Within r2SCAN, a Zn atom (neighbours O at 1.95, 1.95, 2.13 and 2.28 Å; nearest metal Zn at 2.93 Å; 2.0 Å from the defect) at an O vacancy (charge +1; the missing O was bonded to 1 In, 1 Ga and 1 Zn; nearest metals In at 1.9 Å, Zn at 2.0 Å, Ga at 2.7 Å, Zn at 3.4 Å and Ga at 3.5 Å) in amorphous In-Ga-Zn-O (In:Ga:Zn = 1:2:1) (remark: a learned potential made the glass; it may ionize in a larger cell; this form is never the stable one in HSE06) is found to have a net s spin on the atom (in its PAW sphere) of 0.032 electrons, a net p spin on the atom (in its PAW sphere) of 0.023 electrons and a net d spin on the atom (in its PAW sphere) of 0.003 electrons.